DFT results

[GGA-PBEsol] MoTi7N8 (space group P2/m): Mo-site bond length averaged over the 6 nearest neighbours = 2.153 Å
[PBE+D3(BJ)] Mo2S3Se (space group Pm): Mo-site bond length averaged over the 6 nearest neighbours = 2.431 Å
[GGA-PBE] HfMoZr2S8 (space group C2/m): Mo-site bond length averaged over the 6 nearest neighbours = 2.464 Å
[r²SCAN] HfMoSe2Te2 (space group P2/m): Mo-site bond length averaged over the 6 nearest neighbours = 2.650 Å
[r²SCAN] W2TiMoO8 (space group Cm): Mo-site bond length averaged over the 6 nearest neighbours = 2.045 Å
[GGA-PBEsol] HfZrMo4N6 (space group C2/m): Mo-site bond length averaged over the 6 nearest neighbours = 2.223 Å
[GGA-PBE] TiMo2NbO8 (space group C2/m) (remark: not the ground state): Mo-site bond length averaged over the 6 nearest neighbours = 2.038 Å
[PBE+D3(BJ)] MoWS4 (space group Cm): Mo-site bond length averaged over the 6 nearest neighbours = 2.404 Å
[r2SCAN+rVV10] MoPtSe4 (space group C2/m): Mo-site bond length averaged over the 6 nearest neighbours = 2.543 Å
[GGA-PBEsol] WMoO4 (space group P21/c): Mo-site bond length averaged over the 6 nearest neighbours = 2.018 Å
[PBE+D3(BJ)] HfMoSe4 (space group P2/m): Mo-site bond length averaged over the 6 nearest neighbours = 2.573 Å
[DFT-LDA] HfMoV2S8 (space group P2/m): Mo-site bond length averaged over the 6 nearest neighbours = 2.378 Å
[GGA-PBE] MoNiGeSi (space group P21/m): Mo-site bond length averaged over the 6 nearest neighbours = 2.558 Å